rev-vdW-DF2//r2SCAN+rVV10 predicts that the reaction MoCp2H2 → MoH(C5H5)2* + H* (MoCp2H2 = bis(cyclopentadienyl)dihydridomolybdenum) at a full inhibitor layer of acetic acid (bound by AcOH → C2H3O2* + ½ H2; 7.4 per nm²) on clean (110) surface of tungsten (1.48 nm² cell) (remark: not checked against measurements; from a constrained structure, not a true saddle; the inhibitors move aside, over an unknown barrier) has a ΔE<sub>TS</sub> (vs. separated reactants) of 5.20 eV, an activation barrier from the adsorbed state of 5.63 eV and a TS energy on the inhibited surface relative to that on the uninhibited surface, each at its best site of 9.67 eV. HSE06-D3(BJ)//r2SCAN+rVV10 predicts that the reaction Mo(PhEt)2 → Mo(PhEt)* + PhEt (Mo(PhEt)2 = bis(ethylbenzene)molybdenum) at a full inhibitor layer of acetylacetone (enol) (bound by Hacac + NH2* → C5H7O2* + NH3; 3.4 per nm²) on amorphous Si3N4 with 4.3 NH2 and 4.3 NH per nm² (1.16 nm² cell) (remark: not checked against measurements; from a constrained structure, not a true saddle; its edge-sharing tetrahedra may be unusually reactive; its electronic state is in doubt; one patch of a glass that a learned potential made; the slab has a lower form) has a ΔE<sub>TS</sub> (vs. separated reactants) of 7.65 eV, an activation barrier from the adsorbed state of 8.48 eV and a TS energy on the inhibited surface relative to that on the uninhibited surface, each at its best site of 6.95 eV. optB88-vdW//r2SCAN+rVV10 gives the reaction MoCp2H2 → C10H11Mo* + H* (by C-H scission; MoCp2H2 = bis(cyclopentadienyl)dihydridomolybdenum) at a full inhibitor layer of butanethiol (bound by BuSH → C4H9S* + ½ H2; 5.9 per nm²), less one molecule per cell, on clean (110) surface of molybdenum (1.54 nm² cell) (remark: not checked against measurements; the inhibitors move aside, over an unknown barrier; the top may be a constrained point on the way into the layer) a ΔE<sub>TS</sub> (vs. separated reactants) of 0.50 eV and a TS energy on the inhibited surface relative to that on the uninhibited surface, each at its best site of 3.05 eV. r2SCAN on r2SCAN+rVV10 geometries predicts that the reaction Si-H + H2S → Si-SH + H2 of one molecule with one Si-H bond in a-SiCN:H with 39 at.% H (modeled as Si<sub>36</sub>N<sub>22</sub>C<sub>28</sub>H<sub>54</sub>) (at one 1.5 Å bond picked as typical, with the attacked Si bonded to 1 H, 1 N and 2 C, and the leaving H to 1 Si) (remark: barely checked against measurements; the glass is a bond-switching model; probably about 0.2 eV too low, to judge by coupled cluster on molecules) has a barrier height ΔE‡ relative to the infinitely separated molecule and glass of 1.99 eV and an activation energy E<sub>a</sub> from the lowest-energy pre-reaction state at the bond of 2.18 eV. r2SCAN on r2SCAN+rVV10 geometries predicts that the reaction Si-H + H2O → Si-OH + H2 of one molecule with one Si-H bond in non-crystalline SiC hydrogenated to 42 at.% H (cell formula Si<sub>40</sub>C<sub>44</sub>H<sub>60</sub>) (at one 1.49 Å bond picked for a low product, with the attacked Si bonded to 1 H and 3 C, and the leaving H to 1 Si) (remark: barely checked against measurements; the glass is a bond-switching model; probably about 0.2 eV too low, to judge by coupled cluster on molecules) has a barrier height ΔE‡ relative to the infinitely separated molecule and glass of 1.71 eV and an activation energy E<sub>a</sub> from the lowest-energy pre-reaction state at the bond of 1.94 eV. rev-vdW-DF2//r2SCAN+rVV10 gives the reaction O-H* + Hf(NEtMe)4 → O-Hf(NEtMe)3* + HNEtMe (Hf(NEtMe)4 = tetrakis(ethylmethylamido)hafnium) at a full inhibitor layer of butylphosphonic acid (bound by BuPO3H2 + OH* → PC4H10O3* + H2O; 3.4 per nm²), less one molecule per cell, on amorphous SiO<sub>2</sub> with 4.1×10¹⁴ OH/cm² (1.45 nm² cell) (remark: not checked against measurements; an unconfirmed saddle; one patch of a glass that a learned potential made; the slab has a lower form) a ΔE<sub>TS</sub> (vs. separated reactants) of -0.49 eV and an activation barrier from the adsorbed state of 0.90 eV. r2SCAN+rVV10 gives the reaction O-H* + Mo(NtBu)2(NMe2)2 → O-Mo(NtBu)2(NMe2)* + HNMe2 (Mo(NtBu)2(NMe2)2 = bis(tert-butylimido)bis(dimethylamido)molybdenum) at a full inhibitor layer of acetylacetone (enol) (bound by Hacac + OH* → C5H7O2* + H2O; 3.6 per nm²) on amorphous Al<sub>2</sub>O<sub>3</sub> with 7.2×10¹⁴ OH/cm² (1.11 nm² cell) (remark: not checked against measurements; a surface atom is drawn up, over an unknown barrier; an unconfirmed saddle; one patch of a glass that a learned potential made; the slab has a lower form) a ΔE<sub>TS</sub> (vs. separated reactants) of 0.82 eV and a TS energy on the inhibited surface relative to that on the uninhibited surface, each at its best site of 2.00 eV. ωB97M-V//r2SCAN+rVV10 gives the reaction O-[C5H13O2Si]* + Hf(NMe2)4 → O-Hf(NMe2)3* + [C5H13O2Si]NMe2* (Hf(NMe2)4 = tetrakis(dimethylamido)hafnium) at a full inhibitor layer of trimethoxy(propyl)silane (bound by Si(nPr)(OMe)3 + H* → SiC5H13O2* + CH4O; 2.5 per nm²) on amorphous HfO2 with 6.7 OH per nm² (1.19 nm² cell) (remark: not checked against measurements; from a constrained structure, not a true saddle; one patch of a glass that a learned potential made) a ΔE<sub>TS</sub> (vs. separated reactants) of 2.30 eV and an activation barrier from the adsorbed state of 3.09 eV. rev-vdW-DF2//r2SCAN+rVV10 predicts that the reaction HfCl4 → HfCl3* + Cl* at a full inhibitor layer of benzaldehyde (bound by benzaldehyde → C7H5O* + ½ H2; 2.5 per nm²) on clean (0001) surface of ruthenium (1.57 nm² cell) (remark: not checked against measurements; the inhibitors move aside, over an unknown barrier) has a ΔE<sub>TS</sub> (vs. separated reactants) of 0.19 eV, an activation barrier from the adsorbed state of 1.21 eV, a TS energy on the inhibited surface relative to that on the uninhibited surface, each at its best site of 2.51 eV and a reaction energy from the separated reactants to the adsorbed products of -0.63 eV. rev-vdW-DF2//r2SCAN+rVV10 gives the reaction Hf(NMe2)4 → Hf(NMe2)3* + NMe2* (Hf(NMe2)4 = tetrakis(dimethylamido)hafnium) at a full inhibitor layer of diethyl sulfide (bound by Et2S → C4H9S* + ½ H2; 2.7 per nm²), less one molecule per cell, on clean (111) surface of copper (1.48 nm² cell) (remark: not checked against measurements; an unconfirmed saddle; the inhibitors move aside, over an unknown barrier) a ΔE<sub>TS</sub> (vs. separated reactants) of 0.30 eV and an activation barrier from the adsorbed state of 1.15 eV. optB88-vdW//r2SCAN+rVV10 predicts that the reaction Ru(EtCp)(dmpd) → C14H19Ru* + H* (by C-H scission; Ru(EtCp)(dmpd) = (2,4-dimethylpentadienyl)(ethylcyclopentadienyl)ruthenium) on Cu<sub>2</sub>O(100) with 5.6×10¹⁴ cm⁻² bridging OH (copper native oxide model) (1.43 nm² cell) (remark: r2SCAN+rVV10 missed its lab check on barriers) has a ΔE<sub>TS</sub> (vs. separated reactants) of 0.42 eV. r2SCAN+rVV10 predicts that the reaction [C4H10O3P]* + Ru(tmm)(CO)3 → [C4H10O3P]Ru(tmm)(CO)2* + CO (Ru(tmm)(CO)3 = tricarbonyl(trimethylenemethane)ruthenium) at a full inhibitor layer of butylphosphonic acid (bound by BuPO3H2 → PC4H10O3* + ½ H2; 5.6 per nm²), less one molecule per cell, on bare TiN(100) (1.78 nm² cell) (remark: not checked against measurements; from a constrained structure, not a true saddle) has a ΔE<sub>TS</sub> (vs. separated reactants) of 3.49 eV and an activation barrier from the adsorbed state of 4.02 eV. rev-vdW-DF2 on r2SCAN+rVV10 geometries gives the reaction Si-OH + HF → Si-F + H2O of one molecule with one Si-OH bond in amorphous SiO2 with one OH group to six Si (modelled as Si36O75H6) (at one 1.6 Å bond picked for a low product, with the attacked Si bonded to 4 O, and the leaving O to 1 H and 1 Si at an angle of 118° to the bond) (remark: barely checked against measurements; the glass is a bond-switching model; probably about 0.2 eV too low, to judge by coupled cluster on molecules; the highest of 2 saddles) a barrier height ΔE‡ relative to the infinitely separated molecule and glass of 0.84 eV and an activation energy E<sub>a</sub> from the lowest-energy pre-reaction state at the bond of 1.05 eV. rev-vdW-DF2//r2SCAN+rVV10 predicts that the reaction O-[C4H12NSi]* + MoCl5 → O-MoCl4* + [C4H12NSi]Cl* at a full inhibitor layer of bis(dimethylamino)dimethylsilane (bound by SiMe2(NMe2)2 + H* → SiC4H12N* + C2H7N; 2.0 per nm²), less one molecule per cell, on amorphous TiO<sub>2</sub> with 4.1×10¹⁴ OH/cm² (1.46 nm² cell) (remark: not checked against measurements; an unconfirmed saddle; one patch of a glass that a learned potential made) has a ΔE<sub>TS</sub> (vs. separated reactants) of 0.33 eV and an activation barrier from the adsorbed state of 1.60 eV. r2SCAN+rVV10 gives the reaction Si-N + H2 → Si-H + H-N of one molecule with one Si-N bond in a-SiN:H with 20 at.% H (Si<sub>44</sub>N<sub>62</sub>H<sub>26</sub> model) (at one 1.75 Å bond picked for a low transition state, with the attacked Si bonded to 4 N, and the leaving N to 3 Si at angles of 116° and 133° to the bond) (remark: barely checked against measurements; the glass is a bond-switching model; other bonds change too; probably about 0.2 eV too low, to judge by coupled cluster on molecules; the attacked bond doesn't fully break) a barrier height ΔE‡ relative to the infinitely separated molecule and glass of 1.22 eV and an activation energy E<sub>a</sub> from the lowest-energy pre-reaction state at the bond of 1.17 eV. r2SCAN+rVV10 gives the reaction O-H* + Hf(NMe2)4 → O-Hf(NMe2)3* + HNMe2 (Hf(NMe2)4 = tetrakis(dimethylamido)hafnium) at a full inhibitor layer of bis(dimethylamino)dimethylsilane (bound by SiMe2(NMe2)2 + 2 H* → SiC4H13N* + C2H7N; 2.0 per nm²), less one molecule per cell, on amorphous WO<sub>3</sub> slab with a surface OH density of 4.1 per nm², modeling the native oxide on tungsten (1.46 nm² cell) (remark: not checked against measurements; from a constrained structure, not a true saddle; one patch of a glass that a learned potential made; the true top may be higher) a ΔE<sub>TS</sub> (vs. separated reactants) of -0.12 eV, an activation barrier from the adsorbed state of 0.82 eV and a TS energy on the inhibited surface relative to that on the uninhibited surface, each at its best site of 1.28 eV. rev-vdW-DF2 on r2SCAN+rVV10 geometries predicts that the reaction Si-CH3 + HBr → Si-Br + CH4 of one molecule with one Si-CH3 bond in organosilicate glass (SiCOH) with two methyl groups to three Si (modelled as Si27C18O45H54) (at one 1.85 Å bond picked as typical, with the attacked Si bonded to 3 O and 1 C, and the leaving C to 3 H and 1 Si at angles of 108°, 112° and 113° to the bond) (remark: barely checked against measurements; the glass is a bond-switching model; probably about 0.2 eV too low, to judge by coupled cluster on molecules; a higher saddle may lie on the way) has a barrier height ΔE‡ relative to the infinitely separated molecule and glass of 1.49 eV and an activation energy E<sub>a</sub> from the lowest-energy pre-reaction state at the bond of 1.79 eV. r2SCAN+rVV10 predicts that the reaction Mg-O + H2O → Mg-OH + H-O of one molecule with one Mg-O bond in amorphous MgSiO3 (at one 1.91 Å bond picked for a low transition state, with the attacked Mg bonded to 5 O, and the leaving O to 1 Si and 2 Mg at angles of 88° and 170° to the bond) (remark: barely checked against measurements; a learned potential made the glass; other bonds change too; probably about 0.2 eV too low, to judge by coupled cluster on molecules; the search is unsure in glasses with a metal; the attacked bond doesn't fully break) has a barrier height ΔE‡ relative to the infinitely separated molecule and glass of -0.87 eV.